Computed values

MgH2F4 (P21/c) by rev-vdW-DF2 => average volume per atom 9.8 A^3/atom
FeICl2 (#5) by DFT-PBE => average volume per atom 42.1 A^3/atom
CsBa4Au3Sb2 (#160) by DFT-HSE06 => calculated band-gap energy 0.55 eV
Pt3Cd (#65) by DFT-r2SCAN => ρ 18.10 g/cm³, cohesive energy Ec 4.77 eV per atom, N(EF) 0.80 per eV per atom
Pb2ThSi2O8 (#143) by DFT-HSE06 => calculated Eg^dir 4.17 eV
Sr2CoO4 (#12) by a learned potential, which relaxed it where DFT didn't => MLFF-relaxed volume 14.68 A^3/atom, formation energy of the structure optimised solely with a machine-learnt potential -2.281 eV per atom, energy above the hull after geometry optimization with a machine-learning force field alone 62 meV atom⁻¹
BeAl3ZrN5 (#160) by DFT-HSE06 => calculated Eg^dir 3.61 eV
Mn3PtN (#123) by DFT-r2SCAN => E_f -0.55 eV per atom
RbCaAs (#187) by DFT-r2SCAN => E_f -0.78 eV per atom
Ca5SiSb2 (R-3m) by DFT-HSE06 => calculated band-gap energy 1.43 eV
NbGa2 (#63) by DFT-r2SCAN => net magnetic moment μ 0.00 μB per atom
CsPd2Br5 (#15) by r²SCAN+rVV10 => average volume per atom 30.1 A^3/atom